DFT results

DFT (r2SCAN) gives the Sc3RuSi3 (001) surface [Pnma] (outermost layer Si, subsurface Sc) a γ_surf of 1.48 J m⁻².
DFT (r2SCAN) predicts that the (20-1) surface of La3Nb8O24 [C2/m] (ending in half a plane of La2O2 over 2 O) has a γ_surf of 1.25 J m⁻².
DFT (r2SCAN) predicts that the Dy2CoGe2 (001) surface [C2/m] (outermost layer Dy, subsurface Ge) has a γ_surf of 1.23 J m⁻².
DFT (r2SCAN) gives the Ba2InIrO6 (110) surface [Fm-3m] (outermost layer 2 O, subsurface Ba2InIrO2) a γ_surf of 1.22 J m⁻².
r2SCAN+rVV10 predicts that the Bi3GaS6 (110) surface [Cmc21] (outermost layer S, subsurface Bi) has a γ_surf of 0.41 J m⁻².
DFT (r2SCAN) gives the c-Na3PSe4 (110) surface (outermost layer half a layer of Na, subsurface Se) a γ_surf of 0.28 J m⁻².
r2SCAN+rVV10 predicts that the Sr3Mg2Cu2Sb4 (0001) surface [P-3m1] (outermost layer Mg, subsurface Sb) has a γ_surf of 0.69 J m⁻².
DFT (r2SCAN) gives the Ca2Ir5B4 (001) surface [Fmmm] (outermost layer half a layer of Ir, subsurface Ca) a γ_surf of 2.53 J m⁻².